Formula & Space group & System & Functional & Remark & Result \\
\hline
amorphous MoO$_3$ with 4.1 OH/nm² (model of the native oxide on Mo) & - & reaction O-H* + MoO2Cl2 → O-MoO2Cl* + HCl at a full inhibitor layer of aniline (bound by aniline + OH* → C6H6N* + H2O; 2.7 per nm²), lateral cell area: 1.46 nm² & HSE06-D3(BJ)//r2SCAN+rVV10 & not checked against measurements; one patch of a glass that a learned potential made & reaction energy before product desorption, relative to the separated reactants -0.61 eV; ΔE, separated reactants → separated products -0.22 eV \\
C & Fd-3m & Y on C's site & r2SCAN with HSE06 band edges & a charge may not be stable; not converged with the cell's size; an unsure finite-size correction; less sure for a partly filled d or f shell; the host's gap may be too narrow; this method missed its lab check & (+1/+2) defect level above the top of the valence band 0.29 eV; (+1/+2) defect level below the bottom of the conduction band 5.00 eV \\
amorphous SiO2 with 4.1 OH per nm² & - & reaction O-H* + AlMe2(OiPr) → O-AlMe(OiPr)* + CH4 (AlMe2(OiPr) = isopropoxodimethylaluminium) at a full inhibitor layer of (dimethylamino)trimethylsilane (bound by SiMe3(NMe2) + H* → SiC3H9* + C2H7N; 2.8 per nm²), 1.45 nm² cell, gas at 10 Pa & transition-state theory on rev-vdW-DF2//r2SCAN+rVV10 & not checked against measurements; one patch of a glass that a learned potential made; the slab has a lower form; with estimated vibrations & log10 of the net turnover frequency in s⁻¹ at 150 °C, neglecting competing reactions -9.9; log10 of the net turnover frequency in s⁻¹ at 250 °C, neglecting competing reactions -8.8; log10 of the net turnover frequency in s⁻¹ at 350 °C, neglecting competing reactions -8.1 \\
hydroxylated α-Al$_2$O$_3$(0001) surface with 15.3 bridging OH groups per nm² & - & band of the O-H stretch of hydrogen-bonded OH bonded to two Al (the lower in wavenumber of 2 such; one mode per cell) at the reacting site after the step O-H* + Hf(MeCp)2Me(OMe) → O-Hf(MeCp)2(OMe)* + CH4, lateral cell size 1.4 nm² & DFT (PBEsol) & the product may have lower forms & average length of the stretching bonds 0.993 Å \\
CO on O-precovered Ru(0001) (11.8 O/nm²) & - & simulation cell of 1.02 nm² in the surface plane & r2SCAN+rVV10//rev-vdW-DF2 & the same calculation in rev-vdW-DF2 missed its lab check on clean surfaces & adsorbate binding energy (negative = attractive) -1.82 eV; ΔΔE_ads vs. clean surface (positive = weaker binding) 0.40 eV \\
underdense amorphous InGaZnO$_4$ of density 4.75 g/cm³ & - & O atom (bonded to 2 In and 1 Zn; 2.39 Å from the defect) at interstitial H (charge -1; as a hydroxyl; nearest metals Zn at 2.4 Å, In at 2.7 Å, In at 2.8 Å, Zn at 2.9 Å and In at 2.9 Å) & DFT (r2SCAN) & such values missed their lab check; a learned potential made the glass; metals trap two of the electrons, and in HSE06 such forms are almost never as stable as charge +1; includes a lasting rearrangement of the glass & ¹⁷O C_Q 5.86 MHz; η (EFG) 0.56 \\
MgO & - & P$_{\mathrm{O}}$, overall spin moment 1 μB when the defect charge is 0, 0 μB when it is -1 & DD-r2SCAN & the carrier changes its orbital on the way; from an extrapolated curve; such barriers missed their lab check, and real ones can be far lower & classical thermal barrier for hole capture from the 1D configuration-coordinate model, starting charge state -1 2.22 eV \\
bare W(110) & - & reaction Hf(NMe2)4 → C8H23HfN4* + H* (by C-H scission; Hf(NMe2)4 = tetrakis(dimethylamido)hafnium) at a full inhibitor layer of trimethoxy(propyl)silane (bound by Si(nPr)(OMe)3 → SiC5H13O2* + CH2O* + ½ H2; 2.0 per nm²), 1.48 nm² cell, gas at 10 Pa & transition-state theory on optB88-vdW//r2SCAN+rVV10 & not checked against measurements; an unconfirmed saddle; assumes that the H is carried off; the inhibitors move aside, over an unknown barrier; with estimated vibrations & log10 of the net turnover frequency in s⁻¹ at 150 °C, neglecting competing reactions -10.7; log10 of the net turnover frequency in s⁻¹ at 250 °C, neglecting competing reactions -10.0; log10 of the net turnover frequency in s⁻¹ at 350 °C, neglecting competing reactions -9.4 \\
amorphous Si3N4 with 4.3 NH2 and 4.3 NH per nm² & - & reaction Hf(NMe2)4 → HfC8H24N4* (in which the surface's N-Si bond parts; Hf(NMe2)4 = tetrakis(dimethylamido)hafnium), 1.16 nm² cell & r2SCAN+rVV10 & this method missed its lab check on barriers; its edge-sharing tetrahedra may be unusually reactive; one patch of a glass that a learned potential made; the slab has a lower form & apparent barrier (transition state vs. separated reactants) 0.07 eV \\
monoclinic β-Ga$_2$O$_3$ (C2/m) with 2.5% of the Ga atoms replaced by Si (9.5×10²⁰ cm⁻³) & - & dopants: neutral and periodic, site neighbors: 4 O, lattice: undoped r2SCAN, SOC: off & TASK on r2SCAN geometries & not checked against measurements & band velocity renormalization v/v$_{undoped}$ at the Fermi surface (corrected for Brillouin-zone folding) 0.99; Bloch character of the unfolded band at the Fermi energy 99 %; Si contribution to the band at the Fermi level 0.4 %; replaced-atom character of the undoped band at the Fermi surface 1.3 % \\
two-atom system of uncharged N and V in free space & - & lowest state found, referenced to the free atoms & scalar-relativistic MP2 & not checked against measurements & pair potential V(r) at r = 0.8 Å 58.10 eV; pair potential V(r) at r = 0.9 Å 30.10 eV; pair potential V(r) at r = 1 Å 14.42 eV; pair potential V(r) at r = 1.1 Å 5.323 eV; pair potential V(r) at r = 1.2 Å -0.150 eV; pair potential V(r) at r = 1.3 Å -3.409 eV \\
Br atom loss from gaseous LuBr$_3$ to form LuBr$_2$ & - & - & ωB97M-V//ωB97X-D3(BJ) & not checked against measurements & BDE at 0 K 4.51 eV \\
(111) surface of iridium with 25% of its fcc hollows occupied by oxygen in a 2×2 superstructure & - & C atom (bonded to 4 C) of intact adsorbed dicobalt hexacarbonyl tert-butylacetylene, 0.98 nm⁻² coverage & PBEsol ΔSCF on r2SCAN+rVV10 geometries & not checked against measurements; at best metastable, as a reacted form is lower & core-level C 1s binding-energy shift (relative to C bonded to 4 C in gaseous CCTBA, after adding the adsorbate-free surface's work function) -0.49 eV \\
InMe3 adsorbed on Si(111), with one Cl on each top Si atom & - & coverage 0.87 per nm², reacted: split into InC2H6Cl (with Cl from the surface, unbound) and CH3 (on Si), 1 In-C bond opened & r2SCAN+rVV10 & not checked against measurements; other products may be lower & energy of reactive adsorption from the gas phase, negative for exothermic adsorption -1.54 eV \\
ZrBe5 & P6/mmm & r2SCAN structure & LAK + Boltzmann transport with a constant mean free path & the same calculation in r2SCAN missed its lab check & ordinary Hall coefficient for B ∥ a and ω$_{cτ}$ ≪ 1 at 295 K (R$_H$ < 0 for electrons) 5.83 ×10⁻¹⁰ m³/C; normal Hall coefficient at 295 K in a weak magnetic field parallel to c (negative for n-type conduction) 7.81 ×10⁻¹⁰ m³/C; low-field ordinary Hall constant at 295 K, averaged over field directions (positive if hole-like) 6.49 ×10⁻¹⁰ m³/C \\
5-layer stack of MoS2 in AbA BcB CbC BaB AbA stacking & - & site letters run upward through the stack, cations lowercase and anions uppercase & r2SCAN+rVV10 & not checked against measurements & zone-center VBM energy with the top-side vacuum level set to zero -5.560 eV; contribution of layer 1 from the bottom to the valence band maximum 2 %; contribution of layer 2 from the bottom to the valence band maximum 15 %; contribution of layer 3 from the bottom to the valence band maximum 35 %; contribution of layer 4 from the bottom to the valence band maximum 38 %; contribution of layer 5 from the bottom to the valence band maximum 10 % \\
freestanding (001) film of orthorhombic TiO$_2$ (brookite, space group Pbca) with a thickness of 6 cation layers & - & top and bottom surfaces each with 2 HF added per 50 Å², Miller indices of the 9.2 × 5.4 × 5.1 Å cell & r2SCAN+rVV10 & not checked against measurements; sensitive to the arrangement of H; the k-mesh can miss a band edge & EA (bulk band edge, mean of both faces) 5.28 eV \\
HfO2/SiO2 on Si0.5Ge0.5(001) strained to Si & - & mean line of the regular Si atoms inside the amorphous SiO2 on the channel's upper face in a stack & PBEsol ΔSCF on HSE06 geometries & one small model of the interface; the alloy is an ordered stand-in; includes this model's interface dipole & Si 2p core-level energy below the Si$_{0.5}$Ge$_{0.5}$ valence band maximum, with one-point calibration to experiment 103.49 eV \\
the gas-phase dissociation BH2(AsH3)⁺ → BH2 + AsH3⁺ & - & - & ωB97M-V//ωB97X-D3(BJ) & not checked against measurements & energy change on dissociation at 0 K 4.30 eV \\
gas-phase dissociative electron attachment e⁻ + n-C4F9 → CF3CF2CF2CF⁻ + F & - & parent molecule: nonafluorobutyl radical & B2GP-PLYP-D3(BJ)//ωB97X-D3(BJ) & not checked against measurements & 0 K thermochemical limit for the reaction 2.64 eV \\
Ni$_2$Si & Pnma & F$_{\mathrm{i}}$ & RPBE + defect scattering theory & not checked against measurements & average residual resistivity per at.% over crystal directions, dilute limit 23.5 μΩ cm per at.% \\
hydroxylated monoclinic ZrO$_2$($\bar{1}$11) facet bearing 4.5 bridging OH groups per square nanometer & - & reaction O-H* + Ru(EtCp)(NC4H4) → O-Ru(EtCp)* + pyrrole (Ru(EtCp)(NC4H4) = (ethylcyclopentadienyl)(pyrrolyl)ruthenium), 1.33 nm² periodic slab, gas held at 10 Pa & transition-state theory on HSE06-D3(BJ)//r2SCAN+rVV10 & r2SCAN+rVV10 missed its lab check on sticking probabilities; a higher saddle may lie on the way; a lower path may exist & Arrhenius activation energy of the reaction from the adsorbed state at 250 °C 1.51 eV; decadic logarithm of the rate coefficient in s⁻¹ for reaction out of the adsorbed state at 250 °C -0.5; log10 k$_r$ (reverse reaction, k$_r$ in s⁻¹) at 250 °C 3.4; log10 of the reaction probability per impingement at T = 250 °C -2.4 \\
one Co atom on free-standing monolayer 1H-MoTe2 with O in place of one Te of the upper face & - & - & rev-vdW-DF2 on r2SCAN+rVV10 geometries & the same calculation in r2SCAN+rVV10 missed its lab check & E$_b$ at the lowest-energy site, relative to the free atom (positive = bound) 3.28 eV; E$_{TS}$ − E$_{free}$ atom for penetration through the sheet -2.21 eV; energy relative to an adatom on the pristine sheet at its deepest site -0.92 eV; energy change from an adatom on the pristine sheet to the transition state for crossing the sheet 0.15 eV \\
initially bare Cu(110), after adsorbing 2.8 F per nm² & - & 0.72 nm² cell & r2SCAN+rVV10 & from a provisional projection & mean ICOHP of the intact Cu–Cu back bonds before modification, for surface Cu bonded to 1 F of the added atoms -0.93 eV; mean ICOHP of the intact Cu–Cu back bonds after modification, for surface Cu bonded to 1 added F -0.83 eV \\